DFT results

formula, case, functional, remark, result
monoclinic Ga2O3, "Nb-for-Ga substitution, 4i lattice site, nearest-neighbour shell of 6 O atoms, mean separation 2.00 Å", DD-RSH-CAM, a lower state may be missing, zero phonon line (hole capture at charge +1) 3.93 eV; relaxation energy (hole capture at charge +1) 1.15 eV; mean phonon energy (hole capture at charge +1) 78 meV; lower bound on the Huang Rhys factor (hole capture at charge +1) 14.7; classical barrier to nonradiative capture (hole capture at charge +1) 1.68 eV; emission peak if radiative (hole capture at charge +1) 2.78 eV
isolated system of one neutral fluorine atom and one neutral gallium atom, "energies in the center-of-mass system, collision at zero impact parameter, lowest state found", scalar-relativistic Hartree-Fock, not checked against measurements, distance of closest approach (at 1 eV) 1.338 Å; distance of closest approach (at 3 eV) 1.292 Å; distance of closest approach (at 10 eV) 1.187 Å; distance of closest approach (at 30 eV) 1.037 Å; distance of closest approach (at 100 eV) 0.827 Å; distance of closest approach (at 300 eV) 0.605 Å
rutile GeO2, "pair made of a F-for-O substitution and an O vacancy defect, lowest-energy configuration for each charge state", DFT-r2SCAN, the supercell may bias an open shell's anisotropy; not checked against measurements, slope of the formation energy with tensile biaxial strain in the (001) plane (charge 0) -266 meV/%; slope of the formation energy with tensile strain under uniaxial stress along [100] (charge 0) -70 meV/%
Ta(NtBu)(NEt2)3 adsorbed on β-Si3N4(0001) with 6.0 NH2 and 6.0 NH per nm², "adsorbed as the whole molecule, 0.67 per square nanometre", r2SCAN+rVV10, -, net Bader charge on the adsorbate -0.01 e; vacuum level shift on adsorption -0.06 eV
hexafluorobutadiene adsorbed on bare Ti(0001), "coverage 0.84 per nm², reacted: split into 5 × F (on Ti) and C4F (on Ti), 5 C-F bonds opened", r2SCAN+rVV10, this method missed its lab check; the slab's magnetism is unchecked; the slab's magnetism is probably much exaggerated; other products may be lower, reactive adsorption energy from the gas (negative if exothermic) -20.07 eV
"wz-AlN with Sc on 25% of all cation sites, ordered into alternate cation layers along c", Al36Sc12N48 cell at its equilibrium lattice parameters, DFT-r2SCAN, -, static permittivity perpendicular to c (at fixed strain) 9.21; static permittivity along c (at fixed strain) 10.99
"substitutional Co on Si sites at the CoSi(001)/TiN(111) interface (B20 CoSi, Ti-terminated TiN)", "Γ = 1/1.15 nm⁻² (antisite atoms), 6:15 surface-cell registry, azimuthal rotation 0°, TiN strained 1.5% and -2.4%", DFT-PBEsol, "the same calculation in r2SCAN missed its lab check; an idealized interface, with no sites tried inside the TiN; the interface was relaxed in a higher electronic state; the conductor would break within itself first", Rice-Wang change in the work of separation per antisite atom (negative if embrittling) (antisite atom on the TiN fracture surface) 2.29 eV
Si-N cleavage reaction in silicon nitride wet etching by aqueous OH⁻ (model cluster Si(NH2)(OH)2-NHSiH3), "associative pathway, 3 additional explicit waters, etchant concentration 1 mol/L", ωB97M-V/C-PCM//B3LYP-D4, "this method missed its lab check; probably overstates the barrier, as another protonated group would leave first; ωB97M-V's Si-N barriers are far below those from measured etch rates", "Gibbs energy barrier at 25 °C (largest rise from the reactants or any minimum reached first) 55.5 kJ/mol; log10 of the Eyring rate per bond in s⁻¹ (25 °C, 1 mol/L of etchant) 3.1"